formula; case; theory; remark; piezoelectric modulus e33 [C/m²]; piezoelectric modulus e31 [C/m²]; piezoelectric modulus e32 [C/m²]; piezoelectric modulus e15 [C/m²]; piezoelectric modulus e24 [C/m²]
Pca2₁ ZrO2 with 9.38% Co on cation sites, compensated by vacancies on 4.69% of O sites; 0 GPa, Zr29Co3O61 quasirandom supercell, single configuration, single domain, 1-axis on the long axis, 3-axis on the polarization vector as defined from cubic fluorite; HSE06 hybrid DFT; not checked against measurements; -0.63; -0.85; -1.08; -0.12; 0.54